Ta2Te (tantalum telluride) [P4/nmm] / isotropic Eliashberg theory in PBEsol / superconducting temperature by isotropic Eliashberg theory 7.9 K
tungsten aluminum boride MAB phase / isotropic Eliashberg theory in PBEsol / superconducting temperature by isotropic Eliashberg theory 0.0 K
BaPdTlBi intermetallic [Cmcm] / isotropic Eliashberg theory in PBEsol / superconducting temperature by isotropic Eliashberg theory 1.5 K
Y3Ge5 [P-62m] / isotropic Eliashberg theory in PBEsol / superconducting temperature by isotropic Eliashberg theory 2.0 K